DFT results

Within HSE06 on r2SCAN geometries, an O atom (bonded to 1 In, 1 Ga and 1 Zn; 3.57 Å from the defect) at interstitial H (charge -1; as a hydroxyl; nearest metals Zn at 2.3 Å, Zn at 2.6 Å, In at 2.9 Å, In at 3.0 Å and In at 3.3 Å) in reduced-density amorphous InGaZnO4 (ρ = 5.24 g cm⁻³) (remark: such values missed their lab check; a learned potential made the glass; metals trap two of the electrons, and in HSE06 such forms are almost never as stable as charge +1) is found to have a ¹⁷O QCC (C_Q) of 5.52 MHz.